{"compound": "tin lead silicide Sn2PbSi", "space_group": "I-42d, No. 122", "method": "r2SCAN", "volume [Å³/atom]": 32}
{"compound": "In5P3As2", "space_group": "C2, No. 5", "method": "GFN1-xTB (tight binding)", "volume [Å³/atom]": 27}
{"compound": "Sr-Cd-Ag-Sn compound SrCdAgSn2", "space_group": "I-4m2, No. 119", "method": "r2SCAN+D3(BJ)", "volume [Å³/atom]": 26}
{"compound": "palladium germanide Pd5Ge", "space_group": "C2/m, No. 12", "method": "PBEsol", "volume [Å³/atom]": 15}
{"compound": "ZnMgGe2P4", "space_group": "I-4, No. 82", "method": "r2SCAN+SOC", "volume [Å³/atom]": 21}
{"compound": "YPdP", "space_group": "F-43m", "method": "HSE06", "volume [Å³/atom]": 20}
{"compound": "Nb4S5Se3", "space_group": "Cm, No. 8", "method": "r2SCAN+D3(BJ)", "volume [Å³/atom]": 21}
{"compound": "yttrium scandium indium nitride Y2ScInN4", "space_group": "Pmmm, No. 47", "method": "r2SCAN", "volume [Å³/atom]": 13}